Computed values

- clean (111) surface of nickel, surface Ni atom (bonded to 9 Ni, and to Mo of the adsorbate; 0.1 Å below the adsorbate-free surface's top heavy atom) beside reacted MoO2Cl2 (split into ClMoO2 (on Ni) and Cl (on Ni)), areal coverage of 1.20 per square nanometer: r2SCAN on r2SCAN+rVV10 geometries (remark: other products may be lower) net Bader charge of the nickel atom in the ground state -0.27 e, Ni Bader charge (core-hole state, incl. hole charge) -0.07 e, site-resolved Ni spin moment in the electronic ground state 0.35 μ_B, m_spin at the Ni site (core hole present) -0.01 μ_B
- clean NiSi(010) surface (indexed in Pnma with b as the shortest axis), surface Ni atom (bonded to 4 Si, and to Cl and W of the adsorbate; 0.2 Å above the adsorbate-free surface's top heavy atom) beside intact adsorbed WCl5, areal coverage of 0.89 per square nanometer: r2SCAN on r2SCAN+rVV10 geometries (remark: the thin slab distorts; the surface is metastable, as it has a lower form; at best metastable, as a reacted form is lower) net Bader charge of the nickel atom in the ground state -0.29 e, Ni Bader charge (core-hole state, incl. hole charge) 0.07 e